Crystal & Space group & Case & Theory & Remark & Result \\
\hline
InGaZnO₄ & No. 10 & pair made of an interstitial H atom and a missing Zn atom, row-wise ordering of Ga and Zn, pseudo-C1 defect with charge q = 0 and electron spin S = 1/2 & r²SCAN on HSE06 geometries & this charge is never the stable one & net unpaired spin on all gallium atoms combined -0.02 electrons; net unpaired spin on all hydrogen atoms combined 0.00 electrons; net unpaired spin on all indium atoms combined 0.00 electrons; net unpaired spin on all oxygen atoms combined 1.01 electrons; net unpaired spin on all zinc atoms combined 0.01 electrons \\
GaN & - & Ni-for-Ga substitution, q = -1, S = 1, approximate C1 symmetry & r²SCAN on HSE06 geometries & - & net unpaired spin on all gallium atoms combined 0.03 electrons; net unpaired spin on all nitrogen atoms combined 0.34 electrons; net unpaired spin on all nickel atoms combined 1.63 electrons \\